Calculated properties

Formula; Space group; System; Method; Average distance from each atom to its closest neighbor [Å]; Hg-site bond length averaged over the 4 nearest neighbours [Å]
Hg5Se2Te3; Cm, No. 8; cell parameters taken from Cd5Se2Te3; PBE; 2.746; 2.795